The reaction N-H* + Ru(EtCp)2 → N-Ru(EtCp)* + EtCpH (Ru(EtCp)2 = bis(ethylcyclopentadienyl)ruthenium) on β-Si3N4(0001) with 6.0 Si-H and 6.0 NH per nm² (1.50 nm² cell) was studied in r2SCAN+rVV10 (remark: not checked against measurements; the gaseous product is hardly bound there), where its reaction energy to the adsorbed products, relative to the separated reactants equals 1.96 eV.
The reaction C5H7O2* + H2 → Hacac + H* at a full inhibitor layer of acetylacetone (enol) (bound by Hacac → C5H7O2* + ½ H2; 2.7 per nm²) on bare cobalt(0001) (surface cell area 1.47 nm²) was studied in r2SCAN+rVV10 (remark: this method missed its lab check on layers' densities and losses), where its activation energy from the adsorbed state equals 1.25 eV, its apparent activation energy relative to the separated reactants equals 1.16 eV and its E(separated products) − E(separated reactants) equals 0.65 eV.
Within transition-state theory on r2SCAN+rVV10, bis(ethylcyclopentadienyl)ruthenium adsorbed on a full inhibitor layer of 1,3-diisopropylimidazol-2-ylidene (bound by IiPr → IiPr*; 1.3 per nm²) on bare copper(111) (lateral cell area 1.48 nm², under 10 Pa of gas) (remark: not checked against measurements; with estimated vibrations) is found to have a log10 of the equilibrium site occupancy (fraction of sites) by the intact molecule at 250 °C, neglecting reactions of -7.4.
The reaction C9H13O3Si* + H2 → SiPh(OMe)3 + H* at a full inhibitor layer of trimethoxy(phenyl)silane (bound by SiPh(OMe)3 → SiC9H13O3* + ½ H2; 1.3 per nm²) on bare tungsten(110) (lateral cell area 1.48 nm², under 10 Pa of gas) was studied in transition-state theory on r2SCAN+rVV10 (remark: this method missed its lab check on layers' densities and losses; some of the layer's molecules broke further as it was packed; the loss may only thin the layer), where its log10 of the net rate per site in s⁻¹ at 150 °C, ignoring competing reactions equals -26.4, its log10 of the net rate per site in s⁻¹ at 250 °C, ignoring competing reactions equals -17.0, its log10 of the net rate per site in s⁻¹ at 350 °C, ignoring competing reactions equals -11.0 and its log10 of the net rate per site in s⁻¹ at 450 °C, ignoring competing reactions equals -7.6.
The reaction O-H* + Hf(NEtMe)4 → O-Hf(NEtMe)3* + HNEtMe (Hf(NEtMe)4 = tetrakis(ethylmethylamido)hafnium) on amorphous HfO2 with 6.7 OH/nm² (surface cell area 1.19 nm²) was studied in r2SCAN+rVV10 (remark: not checked against measurements; crowded by its periodic images; one patch of a glass that a learned potential made), where its E(separated products) − E(separated reactants) equals -2.32 eV.
HfCl4 adsorbed on a full inhibitor layer of aniline (bound by aniline + OH* → C6H6N* + H2O; 3.3 per nm²), less one molecule per cell, on hydroxylated (0001) face of hexagonal La2O3 at an areal OH density of 10.0 nm⁻² (lateral cell area 1.20 nm², under 10 Pa of gas) was studied in transition-state theory on r2SCAN+rVV10 (remark: not checked against measurements; the slab has a lower form; the surface has many forms, and lower ones may exist; with estimated vibrations), where its log10 of the equilibrium site occupancy (fraction of sites) by the intact molecule at 250 °C, neglecting reactions equals 0.0.
MoCl5 adsorbed on a full inhibitor layer of methanesulfonic acid (bound by MeSO3H → CH3SO3* + ½ H2; 5.6 per nm²), less one molecule per cell, on TiN(100) (clean surface) (lateral cell area 1.78 nm², under 10 Pa of gas) was studied in transition-state theory on r2SCAN+rVV10 (remark: not checked against measurements; each molecule is taken to wait as the bound ion; the adsorbed precursor is ionized, so this holds only at about one per cell; with estimated vibrations), where its log10 of the equilibrium site occupancy (fraction of sites) by the intact molecule at 400 °C, neglecting reactions equals -1.8.
Within transition-state theory on optB88-vdW//r2SCAN+rVV10, the reaction SiC4H10* + SiC4H9* + H* → Si2C4H11* + C4H9* at a full inhibitor layer of butylsilane (bound by SiH3(nBu) → SiC4H10* + H2; 6.3 per nm²) on bare ruthenium(0001) (surface cell area 1.57 nm²) (remark: r2SCAN+rVV10 missed its lab check on layers' densities and losses; the products may lie far above their lowest places; with estimated vibrations) is found to have a log10 of the backward rate constant (s⁻¹) at 250 °C of 8.8.
Within transition-state theory on HSE06-D3(BJ)//r2SCAN+rVV10, bis(acetylacetonato)dicarbonylruthenium adsorbed on a full inhibitor layer of acetic acid (bound by AcOH + OH* → C2H3O2* + H2O; 0.7 per nm²) on model SiOCH: methylated a-SiO2, 2.8 Si-CH3 nm⁻², 1.4 OH nm⁻² (lateral cell area 1.45 nm², under 10 Pa of gas) (remark: not checked against measurements; crowded by its periodic images; one patch of a glass that a learned potential made; the slab may have a lower form; with estimated vibrations) is found to have a log10 of the equilibrium site occupancy (fraction of sites) by the intact molecule at 250 °C, neglecting reactions of -5.4.
B2H6 adsorbed on Ge(100)-(2×1), with one H on each dimer atom (1.28 nm² cell) was studied in transition-state theory on optB88-vdW//r2SCAN+rVV10 (remark: not checked against measurements), where its log10 k_des (k_des in s⁻¹) for desorption of the intact molecule at 150 °C equals 12.4, its log10 k_des (k_des in s⁻¹) for desorption of the intact molecule at 250 °C equals 12.8, its log10 k_des (k_des in s⁻¹) for desorption of the intact molecule at 350 °C equals 13.0 and its log10 k_des (k_des in s⁻¹) for desorption of the intact molecule at 450 °C equals 13.2.
The reaction CoCp(CO)2 → Co(C5H5)(CO)* + CO* (CoCp(CO)2 = dicarbonyl(cyclopentadienyl)cobalt) on bare molybdenum(110) (lateral cell area 1.12 nm², under 10 Pa of gas) was studied in transition-state theory on rev-vdW-DF2//r2SCAN+rVV10 (remark: this method missed its lab check on sticking probabilities; a structure isn't fully relaxed; the adsorbed molecule has a nearly broken bond; the product can fall back, so it assumes a further step that takes 1 s), where its log10 of the net rate per site in s⁻¹ at 150 °C, ignoring competing reactions equals 0.3, its log10 of the net rate per site in s⁻¹ at 250 °C, ignoring competing reactions equals 0.5, its log10 of the net rate per site in s⁻¹ at 350 °C, ignoring competing reactions equals 0.5 and its log10 of the net rate per site in s⁻¹ at 450 °C, ignoring competing reactions equals 0.6.
MoOCl4 adsorbed on H-passivated Si(110) with a single H bonded to every outermost Si atom (lateral cell area 1.25 nm², under 10 Pa of gas) was studied in transition-state theory on rev-vdW-DF2//r2SCAN+rVV10 (remark: not checked against measurements; an electron probably moves on adsorption), where its log10 of the equilibrium site occupancy (fraction of sites) by the intact molecule at 250 °C, neglecting reactions equals -7.4.